First-principles data

- Al4 Pb4 Sc3 Y1 [Cm], with the lattice vectors of YSc₃Al₄Ge₄: DFT-LDA DOS within ~0.4 eV of E_F 0.350 states/eV per atom
- Mo1 Nb3 S8 [R3m], +3% (0001) biaxial strain, out-of-plane dimension fixed: rVV10 DOS within ~0.4 eV of E_F 0.718 states/eV per atom, strain energy 24.35 meV atom⁻¹, ⟨σ_∥⟩ (tension positive) 6.232 GPa
- Au2 In5 Sn3 [P1]: r2SCAN meta-GGA (remark: doubtful) DOS within ~0.4 eV of E_F 0.384 states/eV per atom, energy relative to the composition-weighted average of AuSn₄ and AuIn₄ in their Ccce forms -11.84 meV atom⁻¹
- Ru2Rh4In5Ga [I4mm]: HISS DOS within ~0.4 eV of E_F 0.193 states/eV per atom, energy relative to the composition-weighted average of RuRh₂Ga₃ and RuRh₂In₃ in their P4/mmm forms 23.25 meV atom⁻¹
- C1 Ge6 Sn1 [Pm]: r2SCAN+SOC DOS within ~0.4 eV of E_F 0.125 states/eV per atom
- Hf1 N6 Ti2 Zr3 [P3̄m1]: r2SCAN meta-GGA DOS within ~0.4 eV of E_F 0.360 states/eV per atom
- Co6ZnGaGe4 [P6/mmm]: r2SCAN meta-GGA DOS within ~0.4 eV of E_F 0.636 states/eV per atom, spin polarization near the Fermi level -48.50 %, largest atomic spin magnetic moment 0.818 Bohr magnetons
- Ba1 Ca1 Mo4 O8 [Amm2], uniaxial strain ε = +3.6% along [001]: AM05 DOS within ~0.4 eV of E_F 0.320 states/eV per atom
- Co2 Hg1 Pt8 Zn1 [I4/mmm]: DFT-LDA DOS within ~0.4 eV of E_F 0.926 states/eV per atom, spin polarization near the Fermi level -24.64 %, largest atomic spin magnetic moment 1.901 Bohr magnetons
- C8 Ge3 Mo2 Ti3 [P3m1]: BEEF-vdW DOS within ~0.4 eV of E_F 0.355 states/eV per atom
- Cu1 Ni1 Ru1 Ta1 [P1̄]: HSE06 hybrid DFT DOS within ~0.4 eV of E_F 0.209 states/eV per atom
- Hf1 In5 Pt4 [C2/m]: r2SCAN meta-GGA DOS within ~0.4 eV of E_F 0.252 states/eV per atom, polycrystalline shear modulus in the Voigt-Reuss-Hill approximation 48.23 GPa, E_Hill 128.8 GPa, highest phonon frequency at q = 0 for the cell used in the calculation 184.8 1/cm, energy relative to the composition-weighted average of Hf₃Pt₂ and In₃Pt₂ in their P3̄m1 forms -52.03 meV atom⁻¹, Poisson's ratio (Hill) 0.336
- Ge13C [I-4m2], +2% biaxial strain in the (001) plane: AM05 DOS within ~0.4 eV of E_F 0.097 states/eV per atom
- Fe3 N2 [I4/mmm], uniaxial strain ε = -0.75% along [100]: BEEF-vdW (remark: not the ground state) DOS within ~0.4 eV of E_F 1.106 states/eV per atom, largest atomic spin magnetic moment 2.461 Bohr magnetons, strain energy 0.724 meV atom⁻¹, uniaxial stress (+ tensile, − compressive) -1.637 GPa
- C2 Co1 Lu1 [Amm2]: DFT-LDA DOS within ~0.4 eV of E_F 0.425 states/eV per atom
- Al10 Nb1 W1 [P312]: SG4 DOS within ~0.4 eV of E_F 0.416 states/eV per atom
- Al4 As3 In2 N3 [P3m1]: r2SCAN meta-GGA DOS within ~0.4 eV of E_F 0.069 states/eV per atom
- Nb1 Ru6 Si4 W1 [I4/mmm]: HISS DOS within ~0.4 eV of E_F 0.322 states/eV per atom
- Pt2GeSi [Pmn21], on the lattice of Ni2GeSi: DFT-LDA DOS within ~0.4 eV of E_F 0.209 states/eV per atom
- Fe1 In1 Nb1 Ni1 [Imm2]: DFT (PBEsol) DOS within ~0.4 eV of E_F 0.739 states/eV per atom, spin polarization near the Fermi level -5.99 %, highest phonon frequency at q = 0 for the cell used in the calculation 235.8 1/cm, largest atomic spin magnetic moment 1.390 Bohr magnetons
- Pt3 Se4 Te2 [Cm]: HSE06+D3(BJ) DOS within ~0.4 eV of E_F 0.216 states/eV per atom
- As3 In7 N3 Sb1 [Imm2], uniaxial strain ε = -2.4% along [001]: r2SCAN meta-GGA DOS within ~0.4 eV of E_F 0.112 states/eV per atom, strain energy 1.763 meV atom⁻¹, uniaxial stress (+ tensile, − compressive) -0.914 GPa
- Co2 Ni3 Pt1 Sc6 [I4mm]: HISS DOS within ~0.4 eV of E_F 0.367 states/eV per atom, spin polarization near the Fermi level 36.53 %, largest atomic spin magnetic moment 1.635 Bohr magnetons
- β-brass (CuZn) [Pm-3m]: r2SCAN meta-GGA DOS within ~0.4 eV of E_F 0.236 states/eV per atom
- Al5 As3 In2 N4 [Cm]: r2SCAN meta-GGA DOS within ~0.4 eV of E_F 0.074 states/eV per atom
- As1 Ga3 N2 [P3m1], (101̄0) biaxial strain, ε = -1%: DFT (PBEsol) DOS within ~0.4 eV of E_F 0.129 states/eV per atom, strain energy 1.588 meV atom⁻¹, ⟨σ_∥⟩ (tension positive) -2.020 GPa
- Cu5 Pd1 Sn2 [I4/mmm]: DFT (PBEsol) DOS within ~0.4 eV of E_F 0.329 states/eV per atom, highest phonon frequency at q = 0 for the cell used in the calculation 228.5 1/cm, energy relative to the composition-weighted average of Pd₃Sn and Cu₃Sn in their Pm3̄m forms -13.94 meV atom⁻¹
- Ga3 Hf1 Nb3 Ti3 Zr2 [Cmm2]: r2SCAN meta-GGA DOS within ~0.4 eV of E_F 1.026 states/eV per atom, highest phonon frequency at q = 0 for the cell used in the calculation 242.2 1/cm, energy relative to the composition-weighted average of HfTiNbGa and ZrTiNbGa in their P4mm forms 0.324 meV atom⁻¹
- Hf1 In3 N4 [Pm3̄m]: r2SCAN+SOC DOS within ~0.4 eV of E_F 0.252 states/eV per atom
- CaCdSi [P4/nmm]: HISS+SOC DOS within ~0.4 eV of E_F 0.117 states/eV per atom
- S2 Te4 Ti3 [P1]: rVV10 DOS within ~0.4 eV of E_F 0.767 states/eV per atom, highest phonon frequency at q = 0 for the cell used in the calculation 344.7 1/cm
- W2SiC [Imm2]: DFT-LDA DOS within ~0.4 eV of E_F 0.288 states/eV per atom